Calculated properties

r2SCAN predicts that monoclinic Cs2KRhC6N6 [P21/c] has a lattice vibrational free energy at 50 K of 89 meV per atom, a lattice vibrational free energy at 100 K of 84 meV per atom, a lattice vibrational free energy at 200 K of 66 meV per atom, a lattice vibrational free energy at 298 K of 41 meV per atom, a lattice vibrational free energy at 600 K of -73 meV per atom and a lattice vibrational free energy at 1000 K of -276 meV per atom.

r2SCAN predicts that trigonal CrEuTeO6 [P-31c] has a lattice vibrational free energy at 50 K of 69 meV per atom, a lattice vibrational free energy at 100 K of 68 meV per atom, a lattice vibrational free energy at 200 K of 59 meV per atom, a lattice vibrational free energy at 298 K of 44 meV per atom, a lattice vibrational free energy at 600 K of -40 meV per atom and a lattice vibrational free energy at 1000 K of -205 meV per atom.